Calculated properties

Crystal & Space group & System & Functional & Remark & net spin moment [μB per atom] & lab value \\
\hline
Hf4MnFe3 & P4/mmm & - & LDA & - & 0.00 & - \\
TiMnCo4 & F-43m & biaxially strained by +1.5% in the (001) plane & r²SCAN & doubtful & 1.52 & - \\
Zr2FeAl3 & R-3m & spins parallel & LDA & - & 0.17 & - \\
CeCu2BiO2Se2 & P4mm & - & HSE & - & 0.12 & - \\
V3S2Se4 & P3m1 & in the Mo3S2Se4 lattice & rev-vdW-DF2 & - & 0.28 & - \\
YFeSn & P4/nmm & in the YFeGe lattice & PBEsol+SOC & - & 0.16 & - \\
ScMn2Zn4 & I4/mmm & - & HISS & not the ground state & 1.12 & - \\
CrCo8 & I4/mmm & uniaxial [100] strain of +1.6% & r²SCAN & doubtful & 1.42 & - \\
TiFe5Co3 & Imm2 & - & GGA-PBEsol & doubtful & 1.76 & - \\
PtRuF6 & P312 & - & HSE & - & 0.00 & - \\
Co3Ni & R-3m & +3% biaxial strain in the (0001) plane, other dimensions held & LDA+SOC & - & 1.37 & - \\
Fe3Pt12Cu & P4/mmm & - & LDA & not the ground state & 0.76 & - \\
GdGa2Sb & P4/mmm & - & r²SCAN & - & 1.76 & - \\
EuCo4Sb3 & P4/mmm & - & PBEsol+U & - & 0.90 & - \\
Fe11Si5 & Pm-3m & - & r²SCAN & - & 0.99 & - \\
NaMnAs & P4/nmm & under 4.5 GPa pressure & PBEsol+SOC & - & 0.50 & - \\
γ-manganese sulfide & P63mc & under 4.5 GPa pressure & r²SCAN & not the ground state & 2.50 & - \\
La2MnFe3As4 & P-4m2 & - & GGA-PBEsol & not the ground state & 0.40 & - \\
CoTa & Pm-3m & - & r²SCAN+SOC & not the ground state & 0.92 & - \\
CsCrSb2S7 & C2 & spins parallel & PBEsol+U & - & 0.27 & - \\
CrPd6Au2 & C2/m & - & r²SCAN & not the ground state & 0.39 & - \\
Cu2NiO2 & C2/c & FM configuration & LDA+U & - & 0.40 & - \\
Hf2VS6 & R-3 & under 1 GPa pressure & rev-vdW-DF2 & - & 0.11 & - \\
NaCrHfTe4 & Cm & - & HISS & - & 0.43 & - \\
Ba3IrO6 & Fm-3m & - & GGA-PBEsol & - & 0.27 & - \\
MnPd5 & Amm2 & uniaxial [100] strain of +1.5% & HSE & - & 0.08 & - \\
EuPt4Ag & F-43m & - & r²SCAN & not the ground state & 1.13 & - \\
TlCoCl3 & P63/mmc & spins up-down-up-down & GGA-PBEsol & - & 0.00 & - \\
β-bismuth ferrite & Pnma & under 6 GPa pressure & r²SCAN & not the ground state & 1.00 & BiFeO3 (perovskite): saturation moment per atom 0.01 μB (in a saturating field, 5 K, weak ferromagnetism of canted antiferromagnet, epitaxial film, SQUID magnetometry) \\
GdOH & R-3m & in the AcOH lattice & GAM & - & 2.33 & - \\
HfZrIr2Co2Pb2 & P-4m2 & - & MGGAC & - & 0.50 & - \\
Cs3MoO8 & I-42m & - & HSE & - & 0.08 & - \\